Computed values

harmonic transition-state theory on RPBE//rev-vdW-DF2 run on reaction Al(CH3CH(CH2)CH3)2(Cp)* → Al(CH3CH(CH2)CH3)(Cp)* + CH3CH(CH2)CH3* on Al/Cu-terminated η2-CuAl(001) (axes b < c < a) finished: log₁₀(k_−1/s⁻¹), reverse step, per site with θ = 1 for each reacting adsorbate, T = 300 °C = 5.6, log10 of the reactive uptake coefficient per gas-surface collision at T = 300 °C = -11.5
PBEsol on HSE06 geometries run on beta-gallium(III) oxide, gallium-site aluminum neighboring gallium-site iron, charge 0, spin 5/2, on the Ga site with 6 O at a mean 2.00 Å and the Ga site with 6 O at a mean 2.00 Å, about C1 symmetry, nucleus: Ga with 4 O at 1.83 to 1.86 Å, 3.3 Å from the atom with the most spin finished: nuclear quadrupole coupling constant (NQCC) of gallium-69 = 14.4 MHz, atomic spin population (Voronoi partitioning) = 0.009 electrons
PBEsol on r2SCAN+rVV10 geometries run on a shorted capacitor of tetragonal (P4mm) PbTiO3 (001) between RuO2-ended SrRuO3(001) electrodes, 17 cation planes thick, ending in PbO, cubic perovskite SrRuO3 strained to fit the film, abrupt single-domain model, with La in place of all the outermost cations at its top interface, polarized away from the top interface, reached by spontaneous reversal from the opposite polarity (remark: not checked against measurements; sensitive to spin; carriers spilled into the film in r2SCAN+rVV10, so barriers and fields reflect a pinned band edge, not the interface; a band edge is near the Fermi level in r2SCAN+rVV10, so carriers may spill into the film in the reference capacitor) finished: shift of the top interface's electron barrier from the stoichiometric interface's (with the stoichiometric capacitor polarized the opposite way) = 0.64 eV
DFT (r2SCAN) run on a-Al-Sn-Zn-O (Al:Sn:Zn = 1:2:4) containing an H_i defect, H attached to both Zn (1.72 Å) and Sn (1.95 Å), 2.32 Å from the closest O, charge state q = 0 (remark: a learned potential made the glass) finished: Bader charge of H = -0.34 e
DFT (r2SCAN) run on hexagonal La2O3 (P-3m1), Hf on La's site next to interstitial O, charge +1, at a 6-fold site of O, C1 symmetry, further mode above the host's phonon bands: the only one, largest on an O with 1 Hf, 3 La and 5 O as neighbours finished: harmonic wavenumber = 630 cm-1
PBEsol ΔSCF on r2SCAN+rVV10 geometries run on clean, distorted cubic TaN(100) surface, Si atom (bonded to 4 O, and to N of the surface) of intact adsorbed Si(OEt)4, coverage = 0.65/nm2 (remark: its lab check passed, but had no case like this; the thin slab distorts; the surface is metastable, as it has a lower form; the slab is probably too thin, so it may be 0.4 eV off; the hole is probably overscreened in this small cell) finished: Si 2p3/2 core-level binding energy relative to EF (calibrated against one experimental peak) = 102.91 eV
LAK on r2SCAN geometries run on In-Ga-Zn oxide (amorphous, 3:1:1 metal atomic ratio), O atom (bonded to 2 In and 1 Ga; 3.73 Å from the defect) at an O vacancy (charge +2; the missing O was bonded to 2 In and 1 Ga; nearest metals Ga at 1.7 Å, In at 2.1 Å, In at 2.3 Å, In at 3.2 Å and Ga at 3.3 Å) (remark: such values missed their lab check; a learned potential made the glass) finished: nuclear quadrupole coupling constant C_Q of ¹⁷O = 5.35 MHz
PBEsol on r2SCAN geometries run on tungsten disilicide (WSi2) (I4/mmm, no. 139), silicon-site cadmium, element-rich limits at μi = μi(pure element) or where a vacancy formation energy reaches zero, other compounds neglected (remark: not checked against measurements; may not be converged with the cell's size) finished: heat of solution of bulk cadmium at the W-rich limit = 2.03 eV, heat of solution of bulk cadmium at the Si-rich limit = 2.70 eV
HSE06 on r2SCAN geometries run on anatase TiO2 (I41/amd) doped with F on 3.12% of the O sites (1.8×10²¹ cm⁻³), periodic dopants in charge state q = 0, undoped lattice parameters from r2SCAN, w/o SOC (remark: not checked against measurements) finished: Ev(doped) − Ev(undoped) for the lowest sublevel of the split edge = -0.146 eV, VBM spectral weight (lowest split component) = 20 %, change in energy with doping of the next-to-lowest level arising from valence band edge splitting = -0.071 eV, spectral weight carried by the second-lowest component of the split valence band maximum = 69 %
ωB97M-V//ωB97X-D3(BJ) run on gaseous LaCp2(SH), name: bis(cyclopentadienyl)(sulfanyl)lanthanum finished: La 5d weight in the excess-electron MO of the relaxed anion = 48 %, La 6s weight in the excess-electron MO of the relaxed anion = 27 %, C 2p weight in the excess-electron MO of the relaxed anion = 8 %, portion of the geometry-optimised anion's extra-electron orbital falling outside the shells occupied in the free atoms = 16 %, RMS orbital radius of the additional electron in the relaxed negative ion = 2.7 Å
RPBE run on beryllia (BeO) (P6_3mc, no. 186), wurtzite, (0001)[1-100] shear, all other stress components relaxed finished: τ_true at shear strain γ = 1.4% = 1.86 GPa, τ_true at shear strain γ = 3.5% = 4.63 GPa, τ_true at shear strain γ = 7% = 9.08 GPa, τ_true at shear strain γ = 10.5% = 13.2 GPa, τ_true at shear strain γ = 14% = 16.8 GPa, τ_true at shear strain γ = 17.5% = 19.8 GPa
r2SCAN-D4/SMD//B3LYP-D4 run on aqueous Zn-Se scission with H3PO4 as the etching species (Zn(OH)(H2O)2-SeH cluster for ZnSe), with 3 extra explicit water molecules and 1 M etchant, route where the new group first attaches to the metal (remark: this method missed its lab check; the change with temperature is unreliable; the metal has fewer neighbors than in many solids, so may react far more easily than its film; the metal may hold too few waters; ωB97M-V's barriers on metals are below measured ones) finished: lg(k/s⁻¹) per bond from Eyring theory at 80 °C and c(etchant) = 1 mol/L = 5.7, lg(k/s⁻¹) per bond from Eyring theory at 160 °C and c(etchant) = 1 mol/L = 7.2
PBEsol on HSE06 geometries run on aluminum nitride (AlN), nitrogen-site oxygen neighboring aluminum-site silicon, charge -1, spin 1/2, about Cs symmetry, nucleus: Al with 4 N at 1.87 to 1.91 Å, 5.13 Å from the atom with the most spin, mean of 2 alike (remark: the isotropic part lacks core polarization) finished: isotropic hyperfine parameter a for ²⁷Al = 22.8 MHz, ²⁷Al dipolar hyperfine coupling b (A∥ = a_iso + 2b) = 0.80 MHz
HSE06-D3(BJ)//r2SCAN+rVV10 run on LiF(100), ligand transfer F* + PCl3 → Cl* + PFCl2, which hands Cl to a top Li atom (originally bonded to 5 F), 1.18 nm² cell (remark: not checked against measurements; the product has a lower form) finished: ΔEr from isolated reactants to desorbed products = 1.55 eV
r2SCAN with a full core hole run on amorphous-phase In2O3, O atom (neighbours In at 2.10 Å (which has 6 O), In at 2.11 Å (6 O), In at 2.23 Å (6 O), In at 2.32 Å (6 O)), no defects, quench #5, broadening = 1 eV, energy calibrated to expt. ZnO peak (remark: such values missed their lab check; a learned potential made the glass) finished: X-ray absorption onset E_onset at the O K edge (0.25 Mb criterion) = 531.42 eV, centre of gravity of the oxygen K-edge X-ray absorption spectrum over 528–548 eV = 538.36 eV, E_peak (O K-edge XAS, peak 1 of 2) = 533.4 eV, O K-edge photoabsorption peak location (no. 2 of 2) = 538.7 eV
RPBE//rev-vdW-DF2 run on reaction Rh(CH2CHCHCH2)(Cp)* → Rh(Cp)* + CH2CHCHCH2* on Rh(100) (remark: an adsorbate's ring lies on the surface, and has nearly left its metal; it probably has a faster way to split) finished: ETS − EIS, with the adsorbed reactant as initial state = 0.60 eV
HSE06 ΔSCF run on all-amorphous ZrO2-on-Al2O3 stack, Al atom (bonded to 4 O at 1.74 to 1.81 Å; 2.8 Å from the defect's centre; 1.7 Å into the amorphous Al2O3 from the interface) at an O vacancy (charge 0; 0.9 Å into the amorphous Al2O3 from the interface) in a stack (remark: atoms' shifts narrowly missed their lab check; one small model of the interface; includes a wider rearrangement of the stack; the frozen core made Al's shifts 12% off in test molecules) finished: aluminum 2p binding energy minus its average over the interior of the amorphous Al2O3 lacking the defect = 0.18 eV
HISS run on gallium(III) phosphide (GaP), gallium-site tantalum, total magnetic moment 0 μB for q = +2 and 1 μB for q = +1 (remark: such values missed their lab check) finished: Franck–Condon energy EFC in final charge state +2, from the ground-state geometry of initial charge state +1 = 0.16 eV, Huang–Rhys factor for lattice relaxation after the charge-state change +1 → +2, evaluated in charge state +2 = 5.6, effective phonon energy at charge +2, +2/+1 configuration coordinate = 26 meV, Franck–Condon energy EFC in final charge state +1, from the ground-state geometry of initial charge state +2 = 0.16 eV, Huang–Rhys factor for lattice relaxation after the charge-state change +2 → +1, evaluated in charge state +1 = 5.5, effective phonon energy at charge +1, +2/+1 configuration coordinate = 27 meV
r2SCAN+rVV10 run on bare monoclinic ZrO2(-111), etch step NF3(g) → 2 F (each on 1 Zr) + F (on 2 Zr) + N (on 1 O), which forms NO, with the surface's Zr-O and Zr-O parted, where the NO is held as a cation (NF3 breaking its N-F bond), 1.33 nm² cell (remark: not checked against measurements) finished: ΔE_ads before reaction (negative if bound) = -0.48 eV, reaction energy from the separated reactants to the product = -5.43 eV
r2SCAN+rVV10 on rev-vdW-DF2 geometries run on bare Co(0001), ordered monolayer of the sulfonic acid C6H6O3S (R-SO3H → RSO3* + ½ H2, R = phenyl), 3.17 molecules per nm², 1 per cell (remark: not checked against measurements) finished: energy change per molecule on reaction of the gas with the uncoated surface (negative if energy is released) = -1.71 eV, WF of the uncoated surface = 5.11 eV
r2SCAN ΔSCF on r2SCAN+rVV10 geometries run on amorphous SiO2 with a surface OH density of 4.1 nm⁻², C atom (in C4H11O2Si; bonded to 3 H and O) of the adsorbed product of the step O-Si(nPr)(OMe)2* + H2O → O-Si(nPr)(OH)(OMe)* + MeOH (earlier: Si(nPr)(OMe)3 binds at O-H and loses OMe as MeOH), coverage = 0.69/nm2 (remark: not checked against measurements; one small patch, and a learned potential made the glass; the surface is metastable, as it has a lower form; the product may have lower forms) finished: core-level C 1s binding-energy shift (relative to C bonded to 3 H and O in gaseous Si(nPr)(OMe)3, a mean over 3 such atoms) = -0.10 eV, initial-state part of the C 1s shift (relative to C bonded to 3 H and O in gaseous Si(nPr)(OMe)3, a mean over 3 such atoms) = 0.41 eV, final-state (screening) part of the C 1s shift (relative to C bonded to 3 H and O in gaseous Si(nPr)(OMe)3, a mean over 3 such atoms) = -0.51 eV
HISS run on an O vacancy with added N near the interface of HfO2 on GaN(0001), 0.8 Å into the amorphous HfO2 from interface 1, the Ga face, (0001), of GaN against HfO2 (remark: one site in one model; not checked against measurements) finished: dissociation energy for release of a free N atom, defect charge q = -1 in both initial and final states = 8.59 eV
DFT (r2SCAN) run on amorphous In-Ga-Zn oxide (In:Ga:Zn = 3:2:1), O vacancy with one H 3.1 Å away (charge 0; as H on metal; the missing O was bonded to 2 In and 2 Ga; the metals nearest to the vacant site are Zn at 2.2 Å, In at 2.2 Å, In at 2.3 Å, In at 2.5 Å and Ga at 3.6 Å) (remark: not checked against measurements; a learned potential made the glass; it may ionize in a larger cell; this form is never the stable one in HSE06) finished: standard deviation of the full EPR spectrum due to In, Ga and H hyperfine splittings = 339.0 mT, standard deviation of the full EPR spectrum due to In, Ga and H hyperfine splittings excluding the largest-contributing nucleus = 58.4 mT, effective fraction of the ~170-atom cell over which the spin is delocalised (participation ratio) = 0.074
r2SCAN+rVV10 run on bare diamond(100), with symmetric dimers (2×1), surface C atom (bonded to 3 C, and to C of the adsorbate; 0.2 Å above the adsorbate-free surface's top heavy atom) beside reacted SiMe3(NMe2) (split into C4H12NSi (on C) and CH3 (on C)), coverage = 0.99/nm2 (remark: other products may be lower) finished: shortest C-C bond distance = 1.54 Å, largest bond length d(C–C) = 1.67 Å, bond length from surface C to adsorbate C = 1.52 Å
r2SCAN+rVV10 run on ZrO2:Ga (Pca2₁, 12.5% cation-site substitution, 3.12% of O sites vacant for charge balance), Zr28Ga4O62 SQS (one configuration), (111) film, in-plane strain 0% biaxial, single domain, long axis labelled 1, polarization axis labelled 3 with its sense taken from the fluorite parent (remark: not checked against measurements; the polar phase is strongly distorted) finished: effective piezoelectric coefficient d33,f of a clamped film along the film normal = -2.66 pm/V
harmonic transition-state theory on RPBE//rev-vdW-DF2 run on surface reaction SiHI2_ads → SiHI_ads + I_ads on C54-type TiSi2(131) terminated by both Si and Ti atoms (axis convention a < b < c) finished: log10 of the rate constant of the forward reaction in s⁻¹ at 200 °C = 12.0, log10 of the rate constant of the forward reaction in s⁻¹ at 300 °C = 12.1, log10 of the rate constant of the forward reaction in s⁻¹ at 400 °C = 12.2, log₁₀(k_−1/s⁻¹), reverse step, per site with θ = 1 for each reacting adsorbate, T = 300 °C = 4.8
HSE06 on r2SCAN geometries run on amorphous ternary oxide containing gallium and zinc in a mole ratio of 5 to 1, Ga atom (bonded to 4 O at 1.85 to 1.87 Å), sample 5, generated by quenching, no defect introduced (remark: such values missed their lab check; a learned potential made the glass) finished: ⁷¹Ga quadrupolar coupling constant C_Q = -17.6 MHz
r2SCAN+rVV10 with HSE06 band edges run on ordered Mg0.75Cd0.25Te (P-43m, no. 215), interstitial silicon atom, ordered alloy, elemental reference states for all atomic chemical potentials (remark: a lower state may be missing; not checked against measurements) finished: E_form (EF at midgap) = 3.27 eV, most stable charge state with the Fermi level at midgap = 1 e
LAK ΔSCF on r2SCAN geometries run on monoclinic HfO2(001) between Ti3AlC(001) electrodes, Al atom (bonded to 1 O at 1.86 Å and 7 Ti at 2.79 to 3.07 Å; bonded to the added O; in the electrode's outer plane) at interstitial O (1.9 Å into the monoclinic HfO2(001) from the electrode's outer plane) in a stack (remark: atoms' shifts narrowly missed their lab check; one small model of the interface; the stack's own moments are left out; the frozen core made Al's shifts 12% off in test molecules) finished: Al 2p core-level shift relative to the mean binding energy inside the defect-free electrode = 0.77 eV
DFT (PBEsol) run on a single In adatom on bare wurtzite ZnO(10-10) (remark: the same calculation in r2SCAN+rVV10 missed its lab check on metal adatoms) finished: adsorption energy relative to the free atom (negative = bound) = -2.456 eV
optB86b-vdW on r2SCAN geometries run on tantalum nitride Ta4N5 (I4/m, no. 87), interstitial potassium atom (remark: not checked against measurements) finished: dissolution energy of K, referenced to bulk K = 3.82 eV
DFT (r2SCAN) run on monoclinic hafnia, hafnium-site calcium neighboring an interstitial hydrogen atom, total magnetic moment 1 μB for q = 0 and 0 μB for q = -1 (remark: one charge is never the lowest (negative U); the host also self-traps holes; such energies were too low in their lab check) finished: optical ionization energy (vertical) for hole detrapping from charge 0 = 1.10 eV